When Se on Cd's site in Cd3BeSe4 (space group P-43m) is calculated with r2SCAN+rVV10 with HSE06 band edges, the ZPL (h⁺ capture at q = -2) is 1.53 eV, the Franck–Condon shift for hole capture at charge -2 is 0.46 eV, the average phonon energy for hole capture in charge state -2 is 19 meV, the HR factor S, lower limit (h⁺ capture, charge state -2) is 23.6, the classical NMP hole-capture barrier (initial charge state -2) is 0.63 eV and the Eem (radiative h⁺ capture, initial charge -2) is 1.07 eV.
When the (20-1) surface of wilkmanite (Ni3Se4) (space group C2/m) (ending in half a plane of Ni over Se) is calculated with DFT (r2SCAN), the average surface energy is 0.53 J/m^2 and the mean surface stress (fxx + fyy)/2 (tension positive) is 1.5 N/m.